DFT results

AlBiO2 [C2/m] by HSE06 → electronic density of states near the Fermi level (within about 0.4 eV) 0.133 states/eV per atom
PbGe2Si2 [Imm2, no. 44], on the lattice of SnGe2Si2 by GGA-PBEsol → electronic density of states near the Fermi level (within about 0.2 eV) 0.080 states/eV per atom
ordered Al0.5Ga0.5 [Cm, no. 8] by r2SCAN+SOC → electronic density of states near the Fermi level (within about 0.4 eV) 0.191 states/eV per atom
Co4Sc2BCSi2 [Amm2, no. 38] by GGA-PBEsol → isotropic aggregate V_P 7.855 km s⁻¹, transverse sound velocity v_t of the polycrystalline aggregate 4.549 km s⁻¹, elastic Debye temperature θ_D 672.4 K
AuCrSe4 [P2/m, no. 10] by HSE06 → cell volume per atom 22.7 A^3/atom
Ir4Bi4TeSe3 [R3] by HISS → lowest optical phonon frequency at Γ (imaginary shown as negative) 86.17 cm⁻¹
InZr3 [Pmmm, no. 47] by r²SCAN → electronic density of states near the Fermi level (within about 0.2 eV) 1.166 states/eV per atom, isotropically averaged Drude plasma energy 4.023 eV, directionally averaged resistivity–mean free path product 11.51 10⁻¹⁶ Ω m²
Ru2TaZr [P4/mmm, no. 123] by r²SCAN → electronic density of states near the Fermi level (within about 0.2 eV) 0.744 states/eV per atom